HSE06-D3(BJ)//r²SCAN+rVV10 predicts that the reaction AlCl2* + F* + SiCl4(g) → AlCl3* + SiFCl3(g) at a top Al atom (originally bonded to 5 F) on (11-20) surface of α-AlF3 (periodic surface cell, 1.39 nm² in area) (remark: not checked against measurements; a state may be metastable) has a ΔE of ligand uptake of 0.42 eV.

r²SCAN+rVV10//rev-vdW-DF2 predicts that AlF* + H* → Al* + HF* on the Mo(111) surface (remark: the same calculation in rev-vdW-DF2 missed its lab check) has an activation energy relative to the separately adsorbed reactants of 2.23 eV.

r²SCAN-D4//ωB97X-D3(BJ) predicts that the gas-phase addition OsO4 + H2 → OsH(O)3(OH) (remark: not checked against measurements) has a ΔH‡(298 K) relative to separated reactants on the singlet surface of 214.6 kJ/mol.

B2GP-PLYP-D3(BJ)//ωB97X-D3(BJ) gives gaseous WCp (name: (cyclopentadienyl)tungsten) (remark: not checked against measurements; a ground state's spin is unsure; a structure keeps a stray imaginary mode; spin-contaminated) an electron affinity (adiabatic) of 0.71 eV.